Computed values

Within DD-r2SCAN, the (Mg_Si + C_i) complex in 4H-silicon carbide (Si(k) site, total magnetization 1 μ_B (q = -1) and 0 μ_B (q = -2)) is found to have a transition level above valence band (-1/-2) of 2.68 eV and a transition level below conduction band (-1/-2) of 0.82 eV.

The Ir_Nb defect in B-niobium pentoxide (C2/c) was studied in r2SCAN with HSE06 band edges (remark: spin-orbit coupling matters here, and is left out; less sure for a partly filled d or f shell; a charge may not be stable; the host's gap is unsure), where its transition level above valence band (+3/+2) equals 1.01 eV, its transition level below conduction band (+3/+2) equals 3.05 eV, its transition level above valence band (+2/+1) equals 1.18 eV, its transition level below conduction band (+2/+1) equals 2.88 eV, its transition level above valence band (0/-1) equals 2.36 eV and its transition level below conduction band (0/-1) equals 1.70 eV.

Within G₀W₀@r2SCAN + r2SCAN relaxation energies, the Re_Y defect in YAG (YAG) (remark: spin-orbit coupling matters here, and is left out; less sure for a partly filled d or f shell; the host's gap may be too narrow; not converged with the cell's size; not checked against measurements) is found to have a transition level above valence band (+1/0) of 4.54 eV.

The (C_O + Si_Hf) complex in baddeleyite-type hafnium oxide (O site type: 4 × Hf at mean 2.20 Å, spin polarization 0 μB at q = +2 and 1 μB at q = +1, metastable minimum used for q = +2) was studied in HISS (remark: it has rearranged away from the named sites; one charge is never the lowest (negative U); this method missed its lab check), where its transition level above valence band (+2/+1) equals 2.90 eV and its transition level below conduction band (+2/+1) equals 3.68 eV.

Within HISS, the (Al_Ga + V_Ga) complex in wurtzite gallium nitride (P63mc) (spin state with total moment 3 μB for defect charge 0 and 2 μB for defect charge -1) (remark: the spin is unsure; this method missed its lab check) is found to have a transition level above valence band (0/-1) of 1.82 eV and a transition level below conduction band (0/-1) of 2.23 eV.

The Si_Se defect in Zn7MgSe8 (F-43m) (ordered alloy, 16e Wyckoff site, 4-fold Zn coordination, average bond length 2.47 Å) was studied in HSE06 (remark: the host's gap may be too narrow), where its transition level above valence band (-1/-2) equals 2.05 eV and its transition level below conduction band (-1/-2) equals 0.44 eV.

The K_Ge defect in tetragonal germanium dioxide was studied in r2SCAN with HSE06 band edges + a polaron self-interaction correction (remark: the host's gap may be too narrow; the carriers probably lie mostly on the host's atoms), where its transition level above valence band (-2/-3) equals 2.37 eV and its transition level below conduction band (-2/-3) equals 1.39 eV.

The (Ca_Al + V_Al) complex in wurtzite aluminum nitride (P63mc) (net spin moment: 1 μB for charge -1, 2 μB for charge -2, metastable defect configuration for charge -1) was studied in DD-r2SCAN (remark: may be a broken-symmetry spin state; the pair isn't bound at some charges), where its transition level above valence band (-1/-2) equals 2.67 eV and its transition level below conduction band (-1/-2) equals 3.98 eV.

The Mo_In defect in zinc-blende indium phosphide (F-43m) (spin state with total moment 2 μB for defect charge +1 and 1 μB for defect charge 0) was studied in HSE06, where its transition level above valence band (+1/0) equals 1.05 eV and its transition level below conduction band (+1/0) equals 0.30 eV.

The Se_O defect in C-type dysprosium oxide was studied in DD-RSH-CAM (remark: the host's gap may be too wide; 4f levels left out), where its transition level above valence band (+4/+2) equals 2.19 eV, its transition level below conduction band (+4/+2) equals 4.54 eV, its transition level above valence band (+2/0) equals 2.81 eV, its transition level below conduction band (+2/0) equals 3.91 eV, its transition level above valence band (0/-1) equals 6.07 eV and its transition level below conduction band (0/-1) equals 0.66 eV.

Interstitial Au in ferroelectric LiTaO3 (R3c) was studied in DD-RSH-CAM (remark: a lower state may be missing; spin-orbit coupling matters here, and is left out; less sure for a partly filled d or f shell; an unsure finite-size correction; a charge may not be stable; the guest may have taken a host atom's site; this method missed its lab check), where its transition level above valence band (+5/+4) equals 2.33 eV and its transition level below conduction band (+5/+4) equals 4.21 eV.

an extra Ir atom in amorphous SiOₓ with x = 1.5 (mean over cells' lowest sites) was studied in r²SCAN (remark: not checked against measurements; the glass is a bond-switching model), where its transition level above valence band (+1/0) equals 0.95 eV and its transition level above valence band (0/-1) equals 1.66 eV.

Si on N's site next to interstitial H in β-Si3N4 (P63/m) (on the N site with 3 Si neighbours at a mean 1.74 Å, net spin 0 μB at charge +2 and 1 μB at charge +1, in a metastable form at charge +2) was studied in HSE06 (remark: one charge is never the lowest (negative U); the pair isn't bound at some charges), where its transition level above valence band (+2/+1) equals 1.51 eV and its transition level below conduction band (+2/+1) equals 4.25 eV.

The Ga_Mg defect in magnesium oxide (Fm-3m) (spin state with total moment 1 μB for defect charge 0 and 0 μB for defect charge -1) was studied in r²SCAN (remark: one charge is never the lowest (negative U); this method missed its lab check), where its transition level above valence band (0/-1) equals 4.72 eV and its transition level below conduction band (0/-1) equals 0.97 eV.

tungsten interstitial in amorphous LaAlO3 (lowest-energy site per supercell, averaged over supercells) was studied in DD-PBE0 on r2SCAN geometries (remark: not checked against measurements; a learned potential made the glass), where its transition level above valence band (+6/+5) equals 2.91 eV, its transition level above valence band (+5/+4) equals 3.19 eV, its transition level above valence band (+4/+3) equals 3.82 eV, its transition level above valence band (+3/+2) equals 4.11 eV, its transition level above valence band (+2/+1) equals 4.55 eV and its transition level above valence band (+1/0) equals 4.58 eV.

The Sb_Si defect in disilicon dinitride oxide (Cmc21) (spin state with total moment 0 μB for defect charge -1 and 1 μB for defect charge -2) was studied in HISS (remark: one charge is never the lowest (negative U); the same atoms are lower as another defect; this method missed its lab check), where its transition level above valence band (-1/-2) equals 6.54 eV and its transition level below conduction band (-1/-2) equals 0.89 eV.

Within HSE06, Ag replacing one Pd atom in isolated 1L pentagonal PdS2 (remark: such values missed their lab check) is found to have a transition level above valence band (+1/0) of 0.19 eV, a transition level below conduction band (+1/0) of 2.00 eV, a transition level relative to the vacuum level (+1/0) of -6.01 eV, a transition level above valence band (0/-1) of 1.75 eV, a transition level below conduction band (0/-1) of 0.43 eV and a transition level relative to the vacuum level (0/-1) of -4.45 eV.

Hf on La's site next to a vacancy of La in hexagonal La2O3 (P-3m1) (in its lowest form at each charge) was studied in r²SCAN (remark: not checked against measurements), where its transition level above valence band (0/-2) equals 0.88 eV, its pressure coefficient of the transition level's height above the valence band (0/-2) equals 0 meV/GPa and its pressure coefficient of the transition level's depth below the conduction band (0/-2) equals 2 meV/GPa.

Within DD-r2SCAN, the Mg_Ti defect in antiferrodistortive strontium titanate (spin state with total moment 1 μB for defect charge -1 and 0 μB for defect charge -2) (remark: one charge is never the lowest (negative U); depends on the cell's size; the host itself traps this carrier about as well; may include a distortion of the host itself) is found to have a transition level above valence band (-1/-2) of 0.50 eV and a transition level below conduction band (-1/-2) of 3.25 eV.

Within DD-r2SCAN, Se on O's site in monoclinic ZrO2 (P21/c) (on the O site with 3 Zr neighbours at a mean 2.09 Å, net spin 0 μB at charge +8 and 1 μB at charge +7) (remark: it has rearranged away from the named sites; one charge is never the lowest (negative U); an unsure charge correction) is found to have a transition level above valence band (+8/+7) of 1.46 eV and a transition level below conduction band (+8/+7) of 4.55 eV.

Within r2SCAN with HSE06 band edges, the Ru_Zr defect in PZT 50/50 (R3m) (remark: less sure for a partly filled d or f shell; a charge may not be stable; the host's gap is unsure) is found to have a transition level above valence band (0/-1) of 2.17 eV, a transition level below conduction band (0/-1) of 1.71 eV, a transition level above valence band (-1/-2) of 2.38 eV and a transition level below conduction band (-1/-2) of 1.50 eV.

Within HSE06, Al on Hf's site in HfZrO4 (Pc) (net spin 2 μB at charge +1 and 1 μB at charge 0) (remark: the same atoms are lower as another defect; the host itself traps this carrier about as well) is found to have a transition level above valence band (+1/0) of 0.52 eV and a transition level below conduction band (+1/0) of 5.10 eV.

Within r²SCAN, Pt on Si's site next to interstitial O in diamond cubic Si (Fd-3m) (in its lowest form at each charge) is found to have a transition level above valence band (0/-1) of 0.73 eV, a pressure coefficient of the transition level's height above the valence band (0/-1) of 2 meV/GPa and a pressure coefficient of the transition level's depth below the conduction band (0/-1) of -20 meV/GPa.

The Rh_Al defect in Al8SbAs7 (F-43m) (ordered alloy, 16e site, 3 As + 1 Sb neighbours at a mean 2.49 Å) was studied in DD-RSH-CAM (remark: less sure for a partly filled d or f shell; a charge may not be stable), where its transition level above valence band (+2/+1) equals 0.03 eV and its transition level below conduction band (+2/+1) equals 1.75 eV.

Within G₀W₀@r2SCAN + r2SCAN relaxation energies, Nb on Ca's site in CaF2 (Fm-3m) (remark: less sure for a partly filled d or f shell; the host's gap may be too narrow; a doubtful quasiparticle; not converged with the cell's size; not checked against measurements) is found to have a transition level above valence band (0/-1) of 11.08 eV.

La_Mo in free-standing monolayer 2H-MoSe2 was studied in HSE06 (remark: such values missed their lab check), where its transition level above valence band (+1/0) equals -0.13 eV, its transition level below conduction band (+1/0) equals 2.11 eV, its transition level relative to the vacuum level (+1/0) equals -5.85 eV, its transition level above valence band (0/-1) equals 0.97 eV, its transition level below conduction band (0/-1) equals 1.01 eV and its transition level relative to the vacuum level (0/-1) equals -4.75 eV.

Within HSE06, the Ag_Al defect in Al2SbAs (P-4m2) (atomically ordered alloy) (remark: spin-orbit coupling matters here, and is left out; less sure for a partly filled d or f shell) is found to have a transition level above valence band (-1/-2) of 0.97 eV and a transition level below conduction band (-1/-2) of 0.37 eV.

Within HSE06, Bi on Y's site in rhombohedral YOF (R-3m) (remark: spin-orbit coupling matters here, and is left out; a charge may not be stable; the host's gap may be too narrow) is found to have a transition level above valence band (+1/0) of 1.29 eV and a transition level below conduction band (+1/0) of 5.35 eV.

Within r2SCAN with HSE06 band edges, the N_O defect in rhombohedral perovskite lanthanum aluminate (remark: r2SCAN misplaces the host's 4f levels; the host's gap may be too narrow; this method missed its lab check) is found to have a transition level above valence band (+3/+1) of 1.08 eV, a transition level below conduction band (+3/+1) of 4.23 eV, a transition level above valence band (+1/0) of 1.41 eV, a transition level below conduction band (+1/0) of 3.91 eV, a transition level above valence band (0/-1) of 2.05 eV and a transition level below conduction band (0/-1) of 3.27 eV.

The Mo_i defect in silicon carbodiimide nitride (Aea2) was studied in HSE06 (remark: a lower state may be missing; less sure for a partly filled d or f shell; the carriers may be the host's own; a charge may not be stable; the host's gap may be too narrow; this method missed its lab check), where its transition level above valence band (-1/-2) equals 5.02 eV and its transition level below conduction band (-1/-2) equals 0.76 eV.

The Cr_Sn defect in tetragonal rutile tin dioxide (ground-state configuration in each charge state) was studied in DD-r2SCAN (remark: the spin is unsure; not checked against measurements), where its transition level above valence band (+1/0) equals 0.63 eV, its pressure coefficient of the transition level's height above the valence band (+1/0) equals 10 meV/GPa and its pressure coefficient of the transition level's depth below the conduction band (+1/0) equals 44 meV/GPa.

Within DD-RSH-CAM, the Pd_In defect in Al7InN8 (Cm) (atomically ordered alloy) (remark: less sure for a partly filled d or f shell) is found to have a transition level above valence band (+2/+1) of 0.58 eV, a transition level below conduction band (+2/+1) of 4.64 eV, a transition level above valence band (+1/0) of 1.32 eV, a transition level below conduction band (+1/0) of 3.89 eV, a transition level above valence band (0/-1) of 2.97 eV and a transition level below conduction band (0/-1) of 2.24 eV.